r2SCAN run on tetragonal CrNb2TaN2 (P4/nmm) finished: cell parameter a = 3.072 angstrom, unit cell dimension c = 15.47 angstrom
v2-sregTM run on tetragonal ZnNi5P (P4/mmm) finished: density of states within about 0.4 eV of the Fermi energy = 0.948 states/eV per atom
HSEsol run on monoclinic IrSiTe(010) surface (P21/c), t_film = 12.5 Å finished: valence band maximum below the vacuum level = 5.30 eV
PBEsol run on tetragonal MnPdCaGe2(100) surface (I-4m2), t_film = 8.3 Å finished: density of states within about 0.2 eV of the Fermi energy = 0.464 states/eV per atom, largest atomic spin magnetic moment = 3.419 μB